* SiMe3Cl adsorbed on fluorinated bixbyite In2O3(111), with 10.1 F per nm², coverage 0.56 per nm², reacted: split into SiC3H9 (on F) and Cl (on In), 1 Si-Cl bond opened: RPBE-D3//r2SCAN+rVV10 (remark: not checked against measurements; one of several forms of this termination; other products may be lower) adsorption energy with surface reaction, referenced to the gas-phase molecule (exothermic negative) -1.44 eV